Calculated properties

We ran HSE06 on GaAs (space group No. 63) (in the unit cell of InAs) and found that its electronic DOS in a window of about ±0.4 eV centered on the Fermi energy is 0.348 states/eV per atom.

When NaHg2InS4 (space group No. 8) (in the unit cell of AgHg2InS4) is calculated with HSE06, the photon energy at which the absorption coefficient reaches 10 μm⁻¹ is 2.760 eV, the optical reflectance for 589 nm light is 19.75 %, the n at 589 nm is 2.557, the extinction coefficient at 589 nm is 0.306, the n at 193 nm is 2.212 and the extinction coefficient at 193 nm is 0.973.